{"compound": "monoclinic Ag2Al2STe3", "space_group": "No. 5", "method": "r²SCAN", "formation energy per atom [eV/atom]": -0.54}
{"compound": "monoclinic AcInTe2", "space_group": "No. 11", "method": "LDA", "formation energy per atom [eV/atom]": -1.11}
{"compound": "tetragonal SrMg2SnSi", "space_group": "No. 107", "method": "BLYP", "formation energy per atom [eV/atom]": -0.38}
{"compound": "hexagonal Au3Al", "space_group": "No. 194", "method": "AM05", "remark": "doubtful: it includes the strain energy of another functional's geometry", "formation energy per atom [eV/atom]": -0.24}
{"compound": "trigonal SrCaZn2Sn2", "space_group": "No. 156", "method": "BEEF-vdW", "formation energy per atom [eV/atom]": -0.50}
{"compound": "rhombohedral Sr2BN2H", "space_group": "No. 166", "method": "PBEsol", "formation energy per atom [eV/atom]": -0.97}
{"compound": "orthorhombic MgHN", "space_group": "No. 40", "method": "revTPSS", "formation energy per atom [eV/atom]": -0.57}
{"compound": "TaV2Ir3Rh3Zn3", "space_group": "Imm2", "method": "HSE06", "formation energy per atom [eV/atom]": -0.65}
{"compound": "rhombohedral AlSiS", "space_group": "No. 166", "method": "LDA", "formation energy per atom [eV/atom]": -0.65}
{"compound": "tetragonal W2Mo2SiGe7", "space_group": "No. 107", "method": "r²SCAN+rVV10", "remark": "doubtful: it includes the strain energy of another functional's geometry", "formation energy per atom [eV/atom]": -0.05}
{"compound": "monoclinic PtAu3", "space_group": "No. 12", "method": "HSE06", "formation energy per atom [eV/atom]": 0.01}
{"compound": "tetragonal Ta2NbAu", "space_group": "No. 123", "method": "PET-MAD-S 1.6 (machine-learned potential)", "formation energy per atom [eV/atom]": -0.07}
{"compound": "hexagonal TiAuAl", "space_group": "No. 187", "method": "MACE-MPA-0 (machine-learned potential)", "formation energy per atom [eV/atom]": -0.46}
{"compound": "tetragonal CsCuI2", "space_group": "No. 129", "method": "PET-MAD-S 1.6 (machine-learned potential)", "formation energy per atom [eV/atom]": -1.05}
{"compound": "monoclinic TiPtSSe3", "space_group": "No. 6", "method": "OFR2", "remark": "doubtful: it includes the strain energy of another functional's geometry", "formation energy per atom [eV/atom]": -0.83}
{"compound": "MgCaO2", "space_group": "Pmmn", "method": "optB88-vdW", "formation energy per atom [eV/atom]": -3.27}
{"compound": "tetragonal Sr2Ir2AlSi", "space_group": "No. 99", "method": "PBEsol", "formation energy per atom [eV/atom]": -0.65}
{"compound": "hexagonal ZrNbAlC", "space_group": "No. 187", "method": "PBEsol", "formation energy per atom [eV/atom]": -0.65}
{"compound": "Cd5Se2Te3", "space_group": "R3m", "method": "r²SCAN-L", "remark": "doubtful: it includes the strain energy of another functional's geometry", "formation energy per atom [eV/atom]": -0.59}
{"compound": "monoclinic La3YAl4S12", "space_group": "No. 6", "method": "PBEsol", "formation energy per atom [eV/atom]": -1.67}
{"compound": "hexagonal Cu2AsTe", "space_group": "No. 187", "method": "HSE06", "formation energy per atom [eV/atom]": 0.06}
{"compound": "tetragonal LaCu3Si", "space_group": "No. 99", "method": "HSE06", "remark": "doubtful: it includes the strain energy of another functional's geometry", "formation energy per atom [eV/atom]": -0.35}
{"compound": "rhombohedral NaSbTe2", "space_group": "No. 160", "method": "PET-OMat-S (machine-learned potential)", "formation energy per atom [eV/atom]": -0.44}
{"compound": "monoclinic Al3Bi2SbO6", "space_group": "No. 12", "method": "TM", "formation energy per atom [eV/atom]": -2.01}